DFT results

one-shot HSE06 on r2SCAN+rVV10 orbitals and geometries gives a free-standing (111) film of 5 cation layers cut from cubic (Fm-3m) ZrO2 (at -1.5% biaxial strain, bare, held to its symmetry) (remark: this method missed its lab check; keeps its phase only while its symmetry is held; the k-mesh can miss a band edge) an ionisation energy (from the bulk band edge, mean of both faces) of 8.03 eV.

one-shot HSE06 on r2SCAN+rVV10 orbitals and geometries predicts that a free-standing (011)-oriented film of polar orthorhombic HfO₂ (Pmn21, 4 cation layers thick) (indices referred to a 3.4 × 5.1 × 3.8 Å cell, clean surfaces, faces labeled by the as-cut polarization) (remark: not checked against measurements; the film left that phase as it relaxed, and what it became depends on the search; the k-mesh can miss a band edge) has an ionisation energy (polarization's positive face) of 7.55 eV, an ionisation energy (polarization's negative face) of 7.55 eV, an electron affinity (polarization's positive face) of 1.97 eV, an electron affinity (polarization's negative face) of 1.97 eV and a calculated band gap (counting any surface states) of 5.58 eV.

r2SCAN+rVV10 predicts that a free-standing (111) film of 5 cation layers cut from polar orthorhombic (Pca21) Hf0.5Zr0.5O2 (polar axis c, Hf and Zr in alternate planes, with 2 H2O taken up on each face per 45 Å² cell) (remark: not checked against measurements; sensitive to the arrangement of H; the k-mesh can miss a band edge) has an ionisation energy (polarization's positive face) of 5.71 eV, an ionisation energy (polarization's negative face) of 7.14 eV, an electron affinity (polarization's positive face) of 2.33 eV, an electron affinity (polarization's negative face) of 3.76 eV and a calculated band gap (counting any surface states) of 3.38 eV.

r2SCAN+rVV10 gives a free-standing (001) film of 6 cation layers cut from β (C2/m) Ga2O3 (indexed on a 12.2 × 3.0 × 5.8 Å cell, 2×1 cell, with 1 × (O replaced by 2 F) on each face per 37 Å² cell) (remark: the same calculation in HSE06 missed its lab check; the k-mesh can miss a band edge) an ionisation energy (from the bulk band edge, mean of both faces) of 8.59 eV.